First-principles data

hybrid DFT (HSE06) predicts that interstitial Si (Si_i) in β-Si3N4 (space group #176) (net spin 1 μB at charge -3 and 0 μB at charge -4, in a metastable form at charge -4) (remark: an unsure charge correction; such barriers missed their lab check, and real ones can be far lower) has a classical e⁻ capture barrier (CCD curve crossing, q_initial = -3) of 0.06 eV and a Marcus electron-capture barrier, q = -3 of 0.06 eV. DFT (r2SCAN) predicts that a hydroxyl's H at interstitial H (charge -1; with two electrons trapped on metals) in a-InGaZnO4 at a low density of 4.75 g/cm³ (remark: such values missed their lab check, which had only other elements; a learned potential made the glass; some sites may ionize in a larger cell; some sites include a lasting rearrangement of the glass; most sites are probably less stable than at charge +1) has a size of the quadrupole coupling C_Q of ²H (mean over the 5 sites where its O is bonded to 1 In, 1 Ga and 1 Zn) of 0.284 MHz, a magnitude of the ²H NQCC C_Q, 6-site average for O–H groups bound through O to 1 In and 1 Zn of 0.257 MHz and a magnitude of the ²H NQCC C_Q, 3-site average for O–H groups bound through O to 1 In and 2 Zn of 0.289 MHz. r2SCAN+rVV10 predicts that the etch step (*Si)2(*SiF)SiF + HF(g) → (*Si)(*SiF)SiF2 + *SiH (HF breaking the Si-Si back bond; biaxially strained by +2%) on silicon (100) surface in the 2×1 reconstruction with one fluorine atom at each end of every dimer (1.23 nm² cell) has a change Δp in the outward component of the cell's electric dipole moment from the starting surface to the activated complex of 0.05 e Å, a q_Hirshfeld(reacting F, TS) of -0.06 e, a q_Hirshfeld(reacting H, TS) of 0.11 e and an outward dipole moment of the cell with the products adsorbed, relative to the unreacted surface of -0.04 e Å. DFT-PBEsol gives boron atoms inserted at random interstitial positions in W (space group #229) (12.0 per 100 lattice sites) an rms displacement u_rms of atoms from their lattice sites of 0.24 Å, a largest principal strain against the perfect crystal at equal volume (in any cell, uncertain by up to 2 points) of 1.2 % and an average number of W neighbors per interstitial atom of 6.1. B2GP-PLYP-D3(BJ)//ωB97X-D3(BJ) gives the reaction AlCl2(OCH2CF3)(g) → AlCl(OCH2CF3)(g) + Cl(g) (remark: not checked against measurements) a bond dissociation energy (BDE) at 0 K of 5.02 eV. DFT-PBEsol gives the band of the Al-O stretch of OH bonded to two Al (2 modes per cell) at the reacting site before the step O-H* + O-MoF5* → (O)2MoF4* + HF (earlier: MoF6 binds at O-H and loses F as HF) on hydroxyl-covered (0001) face of alpha-Al2O3 with 15.3 bridged OH groups/nm² (1.4 nm² cell) (remark: not checked against measurements; less sure, as it couples to atoms that were held) an IR intensity per cell with the field normal to the surface of 31 km/mol. ωB97M-V//ωB97X-D3(BJ) predicts that the gas-phase dissociative electron attachment e⁻ + Hf(MeCp)(NMe2) → Hf(MeCp)⁻ + NMe2 (remark: not checked against measurements; a ground state's spin is unsure; spin-contaminated) has a thermochemical threshold at 0 K of 3.65 eV. r2SCAN+rVV10 gives initially clean amorphous HfO2 with 0.8 O atoms per nm² each replaced by 2 Br (1.20 nm² cell) (remark: one patch of a glass that a learned potential made) an E_HOMO of the slab's top half (vs. vacuum level) of -7.29 eV and a CBM of the slab's upper half vs. vacuum of -3.22 eV.